First-principles data

crystal, space group, case, method, remark, result
monoclinic HfO2(010) between W(110) electrodes with 5.6 more O per nm², -, O atom (bonded to 3 Hf at 2.02 to 2.12 Å; 2.2 Å from the defect's centre; 3.8 Å into the monoclinic HfO2(010) from the electrode's outer plane) at an O vacancy (1.9 Å into the monoclinic HfO2(010) from the electrode's outer plane) in a stack, LAK ΔSCF on r2SCAN geometries, atoms' shifts narrowly missed their lab check; one small model of the interface; the shift's zero is unsure by a few tenths of an eV, O 1s core-level shift relative to the mean binding energy 3 to 5.5 Å from the metal in defect-free monoclinic HfO₂(010) -0.40 eV
SiO₂-covered Si(001) (model #3), -, "O atom (bonded to 2 Si at 1.62 to 1.63 Å with an angle of 137°; 3.5 Å from the defect's centre; 3.0 Å into the amorphous SiO2 from the interface) at a Si dangling bond (backed by three Si, a centre of the Pb family) with added NH2 (charge 0; 0.1 Å into the amorphous SiO2 from the interface) in a stack", PBEsol ΔSCF on HSE06 geometries, atoms' shifts narrowly missed their lab check; one small model of the interface, "ΔBE(O 1s) vs. the interior mean of defect-free amorphous SiO₂ -0.08 eV; initial-state (IS) core-level shift ΔEIS of O 1s, with the mean binding energy inside the defect-free amorphous SiO₂ taken as zero 0.07 eV; O 1s CLS, screening part (ref. mean line inside defect-free a-SiO₂) -0.15 eV"
amorphous Ga-Zn oxide (Ga:Zn = 2:1), -, "O atom (neighbours Ga at 1.86 Å (which has 4 O), Ga at 1.87 Å (4 O), Ga at 1.90 Å (5 O)), defect-free, quenched sample 6", LAK ΔSCF on r2SCAN geometries, not checked against measurements; a learned potential made the glass, ΔBE(O 1s) relative to the O mean in the defect-free film 0.75 eV
amorphous SiO2 between Ru(0001) electrodes with 1.1 more O per nm², -, "O atom (bonded to 1 Si at 1.66 Å, 1 Al at 1.88 Å and 1 Ru at 2.20 Å; bonded to the added Al; 1.6 Å into the amorphous SiO2 from the electrode's outer plane) at Al on Ru's site (in the electrode's outer plane) in a stack", PBEsol ΔSCF on r2SCAN geometries, atoms' shifts narrowly missed their lab check; one small model of the interface, "O 1s core-level shift relative to the same atom in the defect-free structure 0.30 eV; O 1s ΔBE, initial-state part (with defect minus without, same atom) -0.10 eV; core-hole screening contribution to the O 1s shift with respect to the same atom in the absence of the defect 0.40 eV"
F-terminated amorphous HfO₂ (6.7 F nm⁻²), -, "O atom (bonded to 2 H, and to Hf of the surface; donating an H bond to F) of intact adsorbed H2O, at a coverage of 0.84/nm²", PBEsol ΔSCF on r2SCAN+rVV10 geometries, "not checked against measurements; one small patch, and a learned potential made the glass; the surface is metastable, as it has a lower form; a bond of the surface opens", O 1s BE shift from O with 2 bonded H neighbors in H₂O vapor 0.07 eV
Ga-Zn-O in the amorphous phase (Ga:Zn at. ratio 1:5), -, "O atom (of a hydroxyl; neighbours Zn at 1.99 Å (which has 4 O), Zn at 1.99 Å (4 O), Zn at 2.03 Å (4 O); H at 0.966 Å; 0.97 Å from the defect) at an O vacancy holding two H (charge +2; as one H on metal and a hydroxyl; the missing O was bonded to 2 Ga and 1 Zn; nearest metals Ga at 1.7 Å, Zn at 2.0 Å, Ga at 2.9 Å, Zn at 3.0 Å and Ga at 3.3 Å)", LAK ΔSCF on r2SCAN geometries, "a learned potential made the glass; without the cell's charged background, about 0.2 eV higher per unit of positive charge", ΔBE(O 1s) relative to the O mean in the defect-free film 2.16 eV
bixbyite In₂O₃, "Ia3̄, cubic", "Re incorporated on the In sublattice (Re(In)), charge +4, on the In site with 6 O at 2.13 to 2.23 Å, atom: O with 1 Re at 1.83 Å and 3 In at 2.38 to 2.49 Å, 1.8 Å from the defect", HSE06 ΔSCF on r2SCAN geometries, such values missed their lab check, O 1s core-electron binding energy shift (ΔCEBE) relative to the pristine lattice 2.89 eV
amorphous Al₂O₃/amorphous InGaZn₄O₇ heterostructure, -, O atom (bonded to 1 S at 1.59 Å and 2 Al at 1.83 to 2.13 Å; bonded to the added S; 1.7 Å into the amorphous Al2O3 from the interface) at an O vacancy with added S (charge +6; 0.9 Å into the amorphous Al2O3 from the interface) in a stack, HSE06 ΔSCF, atoms' shifts narrowly missed their lab check; one small model of the interface; includes a wider rearrangement of the stack; an unsure alignment; atoms move off their sites; the passivant doesn't stay bonded at the defect, ΔBE(O 1s) vs. the interior mean of defect-free amorphous Al₂O₃ 3.12 eV
Al₂O₃/Ge(001) stack, -, O atom (bonded to 1 Al at 1.90 Å and 2 Ge at 1.90 to 1.91 Å; 4.2 Å from the defect's centre; 0.6 Å into the amorphous Al2O3 from the interface) at a Ge dangling bond (backed by three Ge) with N in place of the Ge (charge 0; 1.2 Å into the Ge from the interface) in a stack, PBEsol ΔSCF on HSE06 geometries, atoms' shifts narrowly missed their lab check; one small model of the interface, "ΔBE(O 1s) vs. the interior mean of defect-free amorphous Al₂O₃ 0.46 eV; initial-state (IS) core-level shift ΔEIS of O 1s, with the mean binding energy inside the defect-free amorphous Al₂O₃ taken as zero 1.88 eV; O 1s CLS, screening part (ref. mean line inside defect-free a-Al₂O₃) -1.42 eV"
non-crystalline In–Ga–Zn oxide with [In]:[Ga]:[Zn] = 2:3:1, -, "O atom (neighbours Ga at 1.84 Å (which has 4 O), Ga at 2.06 Å (5 O), In at 2.38 Å (6 O), In at 2.45 Å (6 O); 2.3 Å from the defect) at an O vacancy with one H 5.5 Å away (charge +1; as H on metal; the missing O was bonded to 1 In and 2 Ga; the metals nearest to the vacant site are Ga at 1.8 Å, Ga at 2.1 Å, In at 2.3 Å, Ga at 2.8 Å and Ga at 3.3 Å)", HSE06 ΔSCF on r2SCAN geometries, "not checked against measurements; a learned potential made the glass; without the cell's charged background, about 0.2 eV higher per unit of positive charge", ΔBE(O 1s) relative to the O mean in the defect-free film -0.04 eV
non-crystalline In–Ga–Zn oxide with [In]:[Ga]:[Zn] = 4:1:1, -, "O atom (neighbours Ga at 1.93 Å (which has 4 O), In at 2.11 Å (5 O), In at 2.13 Å (5 O), In at 2.24 Å (6 O)), sample 5, generated by quenching, no defect introduced", HSE06 ΔSCF on r2SCAN geometries, not checked against measurements; a learned potential made the glass, ΔBE(O 1s) relative to the O mean in the defect-free film 0.97 eV
In-Ga-O in the amorphous phase (In:Ga at. ratio 3:1), -, "O atom (neighbours In at 2.17 Å (which has 5 O), In at 2.27 Å (5 O), In at 2.28 Å (6 O), In at 2.39 Å (5 O); 2.44 Å from the defect) at interstitial H (charge -1; as H on metal; nearest metals In at 1.8 Å, In at 2.1 Å, In at 2.8 Å, In at 2.9 Å and In at 3.5 Å)", LAK ΔSCF on r2SCAN geometries, "not checked against measurements; a learned potential made the glass; usually not the lowest form at this charge; without the cell's charged background, about 0.2 eV higher per unit of positive charge", ΔBE(O 1s) relative to the O mean in the defect-free film -0.36 eV
Al₂O₃ (amorphous) on In₂O₃(001) (bixbyite), -, O atom (bonded to 2 Al at 1.84 to 1.96 Å and 1 In at 2.21 Å; 2.0 Å from the defect's centre; 0.5 Å into the amorphous Al2O3 from the interface) at an O vacancy (charge 0; 0.1 Å into the amorphous Al2O3 from the interface) in a stack, PBEsol ΔSCF on HSE06 geometries, atoms' shifts narrowly missed their lab check; one small model of the interface; includes a wider rearrangement of the stack; includes this model's interface dipole, core-level O 1s binding-energy shift (relative to the mean line inside the bixbyite In2O3 without the defect) 0.75 eV; initial-state part of the O 1s shift (relative to the mean line inside the bixbyite In2O3 without the defect) 0.34 eV; final-state (screening) part of the O 1s shift (relative to the mean line inside the bixbyite In2O3 without the defect) 0.41 eV
"Si(100)-(2×1) with every dimer capped by one OH and one H, the OH groups aligned on one side of the row", -, "O atom (in a molecule with no bond to the surface; bonded to C and Si; accepting 2 H bonds from O) of intact adsorbed SiMe3(OMe), at a coverage of 0.85/nm²", HSE06 ΔSCF on r2SCAN+rVV10 geometries, "not checked against measurements; the surface is metastable, as it has a lower form", core-level O 1s binding-energy shift (relative to O bonded to C and Si in gaseous SiMe3(OMe)) 0.12 eV
Si4O5N2 on Si(001), -, O atom (bonded to 2 Si at 1.64 to 1.65 Å with an angle of 153°; 2.5 Å from the defect's centre; 4.4 Å into the amorphous Si4O5N2 from the other interface) at a Si dangling bond (backed by two N and one O) with added OH (charge 0; 4.2 Å into the amorphous Si4O5N2 from the interface) in a stack, HSE06 ΔSCF, atoms' shifts narrowly missed their lab check; one small model of the interface, O 1s core-level shift relative to the same atom in the defect-free structure 0.21 eV
Ga-Zn-O in the amorphous phase (Ga:Zn at. ratio 1:1), -, "O atom (neighbours Ga at 1.86 Å (which has 5 O), Ga at 1.88 Å (4 O), Zn at 2.03 Å (5 O); 3.64 Å from the defect) at interstitial H (charge -1; as H on metal; nearest metals Zn at 1.6 Å, Zn at 1.8 Å, Ga at 3.1 Å, Ga at 3.2 Å and Zn at 3.3 Å)", LAK ΔSCF on r2SCAN geometries, "not checked against measurements; a learned potential made the glass; usually not the lowest form at this charge; without the cell's charged background, about 0.2 eV higher per unit of positive charge", ΔBE(O 1s) relative to the O mean in the defect-free film -0.68 eV
amorphous SiO₂ with surface densities of 2.1 OSi(CH3)3 and 2.1 OH per nm², -, "O atom (in C5H10O2; bonded to C, and to Si of the surface) of reacted tBuCOOH (turned into C6H13O2 (with CH3 from the slab, on Si)), at a coverage of 0.69/nm²", r2SCAN ΔSCF on r2SCAN+rVV10 geometries, "not checked against measurements; one small patch, and a learned potential made the glass; the surface is metastable, as it has a lower form; other products may be lower", core-level O 1s binding-energy shift (relative to O bonded to C in gaseous tBuCOOH) -1.49 eV; initial-state part of the O 1s shift (relative to O bonded to C in gaseous tBuCOOH) -0.37 eV; final-state (screening) part of the O 1s shift (relative to O bonded to C in gaseous tBuCOOH) -1.12 eV
Ga-Zn-O in the amorphous phase (Ga:Zn at. ratio 1:2), -, "O atom (of a hydroxyl; neighbours Zn at 2.00 Å (which has 5 O), Zn at 2.03 Å (4 O); H at 0.974 Å; 0.97 Å from the defect) at interstitial H (charge -1; as a hydroxyl; nearest metals Zn at 2.4 Å, Zn at 2.4 Å, Zn at 2.7 Å, Zn at 2.9 Å and Ga at 3.3 Å)", LAK ΔSCF on r2SCAN geometries, "a learned potential made the glass; metals trap two of the electrons, and in HSE06 such forms are almost never as stable as charge +1; includes a lasting rearrangement of the glass; without the cell's charged background, about 0.2 eV higher per unit of positive charge", ΔBE(O 1s) relative to the O mean in the defect-free film 0.41 eV
hydroxyl-terminated hexagonal La₂O₃(0001) with a surface OH density of 10.0 nm⁻², -, "surface O atom (bonded to 2 H and 2 La; donating an H bond to O; 0.2 Å above the adsorbate-free surface's top heavy atom) beside reacted B2H6 (rearranged), at a coverage of 0.83/nm²", HSE06 ΔSCF on r2SCAN+rVV10 geometries, "its lab check passed, but had no case like this; one of several forms of this termination; the surface is metastable, as it has a lower form; the substrate's O line converged slowly; other products may be lower; a little less sure, as it converged slowly", XPS chemical shift of O 1s from the substrate component 4.36 eV
non-crystalline In–Ga–Zn oxide with [In]:[Ga]:[Zn] = 1:3:6, -, "O atom (neighbours Ga at 1.82 Å (which has 4 O), Zn at 1.91 Å (4 O), In at 2.17 Å (5 O); 2.77 Å from the defect) at interstitial H (charge -1; as H on metal; nearest metals In at 1.8 Å, Zn at 1.9 Å, Zn at 2.5 Å, Zn at 3.0 Å and Zn at 3.0 Å)", HSE06 ΔSCF on r2SCAN geometries, "not checked against measurements; a learned potential made the glass; usually not the lowest form at this charge; without the cell's charged background, about 0.2 eV higher per unit of positive charge", ΔBE(O 1s) relative to the O mean in the defect-free film -0.40 eV
adsorbate-free Rh(111), -, "O atom (in C3NiO3; bonded to C; O-C 1.14 Å) of the adsorbed product of the step Ni(CO)4 → Ni(CO)3* + CO*, at a coverage of 1.01/nm²", r2SCAN ΔSCF on r2SCAN+rVV10 geometries, "not checked against measurements; the product may have lower forms; a charge-transfer final state, so the main line may lie higher", ΔBE(O 1s) vs. O bonded to C in Ni(CO)₄(g) (adsorbate-free surface work function Φ added) -2.57 eV; electronic relaxation part of the work-function-corrected oxygen 1s XPS shift vs. O attached to C in Ni(CO)₄ vapour (Φ of the adsorbate-free surface added) -2.40 eV
gaseous acetaldehyde (MeCHO), -, "O atom (bonded to C), isolated molecule", CCSD(T) with a fixed core hole on r2SCAN+rVV10 geometries, -, O 1s BE shift from O with 2 bonded H neighbors in H₂O vapor -1.22 eV
Al2O3 on 4H-SiC(0001), -, O atom (bonded to 3 Al at 1.75 to 1.94 Å; 3.4 Å from the defect's centre; 5.0 Å into the amorphous Al2O3 from the interface at the C face (000-1) of 4H-SiC) at an O vacancy (charge 0; 5.3 Å into the amorphous Al2O3 from the interface at the C face (000-1) of 4H-SiC) in a stack, r2SCAN ΔSCF on HSE06 geometries, atoms' shifts narrowly missed their lab check; one small model of the interface, ΔBE(O 1s) vs. the interior mean of defect-free amorphous Al₂O₃ -0.79 eV
HfO2 on Ge(001), -, O atom (bonded to 1 Ge at 1.75 Å and 1 Hf at 2.10 Å with an angle of 155°; 3.2 Å from the defect's centre; 0.6 Å into the amorphous HfO2 from the interface) at a Ge dangling bond (backed by three Ge) with added F (charge 0; 0.1 Å into the amorphous HfO2 from the interface) in a stack, r2SCAN ΔSCF on HSE06 geometries, atoms' shifts narrowly missed their lab check; one small model of the interface; includes a wider rearrangement of the stack; atoms move off their sites, ΔBE(O 1s) vs. the interior mean of defect-free amorphous HfO₂ -0.47 eV